DFT results

| Compound | System | Functional | Remark | Vertical charge transition level above the VBM of amorphous InGaZnO₄ (charge +1 → 0) [eV] | E_rel (q: +1 → 0, after the vertical transition) [eV] | Vertical charge transition level above the VBM of amorphous InGaZnO₄ (charge 0 → +1) [eV] | E_rel (q: 0 → +1, after the vertical transition) [eV] | ΔQ (+1/0) [amu^½ Å] |
|---|---|---|---|---|---|---|---|---|
| interstitial-type O defect near the boundary of non-crystalline SiO₂ on non-crystalline InGaZnO₄ | 2.9 Å into the amorphous InGaZnO4 from interface 2, bonded to 2 O + 1 Zn at charge +2, bonded to 1 In + 1 Si + 2 Zn at charge -2 | HSE06 hybrid DFT | one site in one model; its depth differs with its charge; this method missed its lab check; includes rebonding | 3.30 | 2.14 | 0.03 | 1.12 | 9.1 |